Simulation summary

hybrid DFT (HSE06) run on monoclinic Na2HfSnTe4 (P2/m, no. 10) finished: calculated band gap = 0.26 eV
r2SCAN+rVV10 run on K3Na3MgBr8 (R-3m) finished: density of states effective mass for electrons = 0.38 m0, effective density of states for electrons at T = 300 K = 5.8e+18 cm^-3, energy separation to the next conduction band = 1.32 eV, effective mass of a hole (m*_h) = 3.8 m0, hole DOS effective mass = 7.0 m0, valence band effective density of states N_v at 300 K = 4.6e+20 cm^-3
DFT (r2SCAN) run on La2NiPdGe2 (P-6m2) finished: second-order elastic constant C11 = 147 GPa, second-order elastic constant C12 = 97.2 GPa, second-order elastic constant C13 = 59.6 GPa, second-order elastic constant C33 = 114 GPa, second-order elastic constant C44 = 28.1 GPa
DFT (r2SCAN) run on rhombohedral Tl3MnCr3Se8 (R-3m, no. 166) finished: Tl 6s projected DOS at the Fermi level (states/eV per Tl atom) = 0.043, Tl 6p projected DOS at the Fermi level (states/eV per Tl atom) = 0.046, Mn 3d projected DOS at the Fermi level (states/eV per Mn atom) = 0.28, Cr 3d projected DOS at the Fermi level (states/eV per Cr atom) = 0.048, Se 4p projected DOS at the Fermi level (states/eV per Se atom) = 0.17
DFT (r2SCAN) run on tetragonal La2Pd5Ga (I4mm, no. 107) finished: absorptive part of the interband relative permittivity at 3 eV = 11, absorptive part of the interband relative permittivity at 5 eV = 8.5
DFT (r2SCAN) run on Cs2RuF8 (C2/m) finished: magnetic moment on the ruthenium atom = 1.62 μ_B
r2SCAN+U run on GaV2O6 (P42nm) finished: electron occupation of the 2p subshell per oxygen atom = 4.8, centroid of the occupied O 2p PDOS (E_VBM = 0) = -3.41 eV
r2SCAN+rVV10 run on monoclinic RbIn2TaCl8 (P2/m, no. 10) finished: mean Bader atomic volume of rubidium = 28.7 Å³, mean Bader atomic volume of indium = 30.4 Å³, mean Bader atomic volume of tantalum = 11.0 Å³, mean Bader atomic volume of chlorine = 31.7 Å³